Calculated properties

## CsCuCrTeSe2 [P21/m]
r²SCAN+rVV10 results
volume: 27 Å³ per atom

## Hf₂Zr₄C₃P₃ [C2/c]
r2SCAN results
volume: 16 Å³ per atom

## Ba8AuSb5 [I-4]
r²SCAN+rVV10 shifted to the HSE06 gap results
refractive index at 589 nm (across c): 3.66
refractive index at 589 nm (along c): 3.59

## BaSi2 [P4332]
r2SCAN results
energy above hull: 21 meV/atom
cohesive energy: 4.23 eV/atom
density: 4.20 g/cm³
expt.: BaSi2 (orthorhombic BaSi2 type, Pnma): density 3.54 g/cm³

## pirquitasite (AZTS) [I4̄]
r2SCAN results
field gradient Vzz (Zn): -0.29 ×10²¹ V/m²
field gradient's asymmetry (Zn): 0.00
quadrupole coupling size (Zn): 0.847 MHz
highest NQR line (Zn): 0.254 MHz
field gradient Vzz (Sn): -0.67 ×10²¹ V/m²
field gradient's asymmetry (Sn): 0.00

## Co₂SbAs [Pmmn]
r2SCAN results
nearest neighbours (Co–As): 2.36 Å
nearest neighbours (Co–Sb): 2.58 Å

## lanthanum rhodium silicide (La₂Rh₂Si) [C2/c]
r2SCAN results
unscreened plasma energy of free electrons: 2.52 eV
least unscreened plasma energy over polarisations: 2.21 eV
lowest plasmon: 12.13 eV
sunlight absorbed by an opaque piece: 45 %
daylight through a 10 nm film: 23 %
width of hyperbolic range: 0.00 eV

## intermetallic Ni₈Zn [I4/mmm]
r2SCAN results
log moment slope with log volume: 0.80
hydrostatic bulk modulus: 209 GPa

## intermetallic Y₂Pt₃CuGa₄ [P4̄m2]
r2SCAN results
electrons per atom (filled shells, Y 4d): 1.9
band centre from the Fermi level (filled shells, Y 4d): -2.66 eV
electrons per atom (filled shells, Pt 5d): 9.0
band centre from the Fermi level (filled shells, Pt 5d): -3.77 eV
electrons per atom (filled shells, Cu 3d): 9.7
band centre from the Fermi level (filled shells, Cu 3d): -3.15 eV

## intermetallic TaMnAl [Imma]
r2SCAN results
elastic constant (C44): 128 GPa
elastic constant (C55): 122 GPa
elastic constant (C66): 128 GPa

## Mg3Mn5O4(BO3)4 [P1]
r²SCAN+U shifted to the HSE06 gap results
computed onset above band gap: 0.01 eV
onset of direct absorption at 10 per μm: 2.35 eV
direct absorption at 589 nm: 0.00 per μm
efficiency of an ideal solar cell 0.5 μm thick by direct absorption: 16.4 %

## Ba₃GeSe₄ [Pmn2₁]
r²SCAN+rVV10 shifted to the HSE06 gap results
refractive index at long wavelengths: 2.39
electronic permittivity: 5.70
refractive index at 589 nm: 2.59
birefringence at long wavelengths: 0.105
birefringence at 589 nm: 0.158
onset of direct absorption at 1 per μm: 2.71 eV